monoclinic Sc3SbSe2 (space group C2/c, No. 15) was studied in MACE-MPA-0 (machine-learned potential), where its shear modulus (Hill average) equals 41.27 GPa, its Young's modulus (Hill average) equals 102.8 GPa, its Poisson's ratio (Hill average) equals 0.246, its longitudinal speed of sound in a polycrystal equals 4.861 km/s, its transverse speed of sound in a polycrystal equals 2.823 km/s and its elastic Debye temperature equals 332.1 K.